Formula & Space group & Functional & Result \\
\hline
La4Pt2Zn3Ag3 & Fmm2 & HSE06 & average volume per atom 23.8 Å^3/atom \\
RbK2OCl & P4/mbm & r²SCAN & lowest zone-center optical phonon frequency (negative if imaginary) 29.81 cm^-1; mean electronic dielectric constant ε$_{∞}$ 2.617; n$_{∞}$ (orientational average) 1.618 \\
tetragonal CuGa$_{3}$P$_{2}$S$_{2}$ & #115 & PBEsol & lowest zone-center optical phonon frequency (negative if imaginary) 72.30 cm^-1 \\
monoclinic BaAg$_{2}$SiTe$_{3}$Se & #8 & HLE16 & mean electronic dielectric constant ε$_{∞}$ 5.989; n$_{∞}$ (orientational average) 2.447 \\